DFT (PBEsol) predicts that AlVC2 [No. 166] has an elastic stiffness coefficient c13 of 156.0 GPa, an elastic stiffness coefficient c33 of 460.2 GPa, an elastic stiffness coefficient c44 of 130.8 GPa, a direction-averaged ω_p of 4.689 eV, a free-carrier plasma energy in the ab plane of 4.972 eV and an intraband plasma frequency ω_p (E ∥ c) of 4.066 eV.

DFT (PBEsol) gives ScAlGaN3 [No. 156] an elastic stiffness coefficient c13 of 94.13 GPa, an elastic stiffness coefficient c33 of 504.5 GPa, an elastic stiffness coefficient c44 of 119.8 GPa, a Poisson's ratio from the Hill-averaged bulk and shear moduli of 0.243, a v_L (polycrystal) of 8.965 km/s and an isotropic aggregate V_S of 5.227 km/s.